* cubic diamond (C), Mg_C, charge 0, spin 1, about C3v symmetry, nucleus: C with 4 C at 1.49 to 1.56 Å, 1.49 Å from the atom with the most spin, mean of 6 alike: DD-PBE0 on HSE06 geometries A_iso(¹³C) -6.63 MHz, dipolar ¹³C hyperfine coupling constant T (A∥ = a_iso + 2T) 1.20 MHz, Voronoi atomic spin population ρ 0.009 electrons
* perovskite phase of BaTiO₃, (001) film pseudomorphic on SrRuO₃, P4mm phase, pseudocubic notation with a ≤ b: DFT (PBEsol) (remark: the same calculation in r2SCAN+rVV10 missed its lab check; the cell is polar, so this may be a frozen ferroelectric's response; r2SCAN+rVV10 missed a lab check of how strain shifts anatase's soft mode) soft-mode frequency along the a axis 123 cm-1, frequency of the soft mode polarized along b 123 cm-1, soft phonon frequency for polarization along c 164 cm-1, soft-mode share of the a-axis lattice permittivity 0.98, fractional soft-mode contribution to ε_ion along b 0.98, fraction of the c-axis ionic permittivity due to the soft mode 0.45
* gas-phase reaction VCl3(OH) → VCl3 + OH: ωB97M-V//PBE0-D3(BJ) (remark: not checked against measurements; unsure, as CCSD(T) disagrees) bond-breaking enthalpy at 298 K 332.7 kJ mol⁻¹, Gibbs free energy of reaction at 298 K and 1 bar 289 kJ mol⁻¹, Gibbs free energy of reaction at 500 K and 1 bar 259 kJ mol⁻¹, Gibbs free energy of reaction at 700 K and 1 bar 231 kJ mol⁻¹
* wurtzite-structure GaN containing 8.33 at.% magnesium and 8.33 at.% zirconium relative to total cations, zero stress, one Ga₄₀Mg₄Zr₄N₄₈ SQS supercell, coherent switching path through the planar layered-hexagonal structure: DFT (PBEsol) (remark: not checked against measurements) ΔEsw (switching barrier) 319.8 meV per formula unit, end-point energy difference of the switching path (final minus initial) at fixed dopant arrangement 3.0 meV per formula unit, spontaneous polarisation along c, taken as half the switched charge 125.7 μC/cm2
* reaction CH₃CH₂OH* + Cl* → CH₃CH₂O* + HCl* on the Ni(111) surface: r2SCAN+rVV10//rev-vdW-DF2 (remark: the same calculation in rev-vdW-DF2 missed its lab check) activation barrier with respect to the separately adsorbed reactants 1.40 eV
* Fe in No. 229, (001)[100] shear loading, all other σij = 0: DFT (PBEsol) shortest Fe–Fe bond length at peak stress among bonds present in the unstrained crystal 2.31 Å, largest separation of initially neighboring iron atoms at the highest stress reached 2.94 Å
* non-crystalline In–Ga–Zn oxide with [In]:[Ga]:[Zn] = 1:3:2, Ga atom (neighbours O at 1.81, 1.81, 1.85 and 1.94 Å; nearest metal Ga at 2.99 Å; 1.97 Å from the defect) at an O vacancy (charge +2; the missing O was bonded to 2 In and 1 Ga; nearest metals Ga at 2.0 Å, Ga at 2.4 Å, In at 2.4 Å, In at 3.0 Å and Ga at 3.0 Å): r2SCAN meta-GGA (remark: such values missed their lab check; a learned potential made the glass; includes a lasting rearrangement of the glass) C_Q(⁷¹Ga) 18.6 MHz, quadrupolar asymmetry 0.34
* clean (111) surface of Al, reaction MoCl4* → MoCl3* + Cl* (further dissociation; following MoCl5 → MoCl4* + Cl*; the grafted Mo is bonded to four Al of the surface), A = 1.10 nm² per surface cell: rev-vdW-DF2//r2SCAN+rVV10 (remark: not checked against measurements) reaction energy to the product at the most stable site found -0.49 eV
* Si3N4 in P63/m, β-Si3N4-type structure, in tension along [2-1-10], other stresses relaxed: r2SCAN meta-GGA strain energy at 23.8% tensile strain 502.7 meV per atom, strain energy at 25% tensile strain 515.0 meV per atom
* polar Pca2_1 ZrO₂(001) slab between the (111) faces of two silver electrodes shorted together, 8 cation monolayers, single-domain state, abrupt contacts to face-centred cubic Ag strained onto the film, P defined relative to centrosymmetric cubic fluorite: PBEsol on r2SCAN+rVV10 geometries (remark: not checked against measurements; the electrode is strained by up to 5.3%) E⊥ in the film (normal to the film plane, negative if opposing P) -0.9 MV/cm
* shorted FeCAP made of (001)-oriented Pca21 Hf₀.₅Zr₀.₅O₂ and (111)-oriented, titanium-terminated TiN electrodes, single-domain ordered alloy with 8 cation layers, abrupt contacts to rock-salt TiN strained to the film's lattice, zero of polarization at cubic fluorite, polarized toward the top contact, where 1/2 F is added per outermost cation: PBEsol on r2SCAN+rVV10 geometries (remark: not checked against measurements; sensitive to spin) E⊥ in the film (normal to the film plane, negative if opposing P) -0.8 MV/cm
* gaseous IrO(OH), name: hydroxooxoiridium: ωB97M-V without VV10//ωB97X-D3(BJ) net dipole moment 3.47 D
* adlayer of Cp on Si-terminated tetragonal MoSi2(112), in-plane cell area 1.65 nm²: rev-vdW-DF2 work function at a coverage of 0.6 per nm² 4.34 eV, adsorbate Bader charge, averaged over the adlayer, at 0.6 adsorbates/nm² -1.58 e, work function at a coverage of 1.2 per nm² 4.16 eV, adsorbate Bader charge, averaged over the adlayer, at 1.2 adsorbates/nm² -1.62 e, work function at a coverage of 1.8 per nm² 4.27 eV, adsorbate Bader charge, averaged over the adlayer, at 1.8 adsorbates/nm² -1.27 e
* Σ11 (995)/(-3 -3 13)[1-10] asymmetric tilt grain boundary in diamond-cubic Si: HSE06 hybrid DFT (remark: not checked against measurements) grain boundary energy 0.761 J m-2
* non-crystalline In–Ga–Zn oxide with [In]:[Ga]:[Zn] = 2:1:3, O atom (bonded to 1 In, 1 Ga and 2 Zn; 3.10 Å from the defect) at interstitial H (charge -1; as H on metal; nearest metals Zn at 1.6 Å, Zn at 1.9 Å, Zn at 2.1 Å, Zn at 2.3 Å and Zn at 3.0 Å): r2SCAN meta-GGA (remark: such values missed their lab check; a learned potential made the glass; usually not the lowest form at this charge) ¹⁷O C_Q -1.21 MHz, quadrupolar asymmetry 0.56
* CH₃C(C)N(ads) → CH₃CC(ads) + N(ads) on NiAl(110) with mixed Al/Ni termination: RPBE//rev-vdW-DF2 (remark: not checked against measurements) energy change of the surface reaction, each species adsorbed on its own 0.15 eV